Task: estimate the DFT (r2SCAN) result for brittle cleavage on a (111) plane containing an interstitial hydrogen layer in Al (aluminum) [Fm-3m] (1 H per 3 primitive in-plane unit cells (planar density 4.84 × 10¹⁴ cm⁻²), electrically neutral cell, fracture plane between layers initially 2.30 Å apart).
Answer: rigid decohesion energy at an opening of 0.25 Å 0.128 J m-2, rigid decohesion energy at an opening of 0.45 Å 0.329 J m-2, rigid decohesion energy at an opening of 0.65 Å 0.532 J m-2, rigid decohesion energy at an opening of 0.9 Å 0.746 J m-2, rigid decohesion energy at an opening of 1.4 Å 1.054 J m-2 and rigid decohesion energy at an opening of 2.2 Å 1.314 J m-2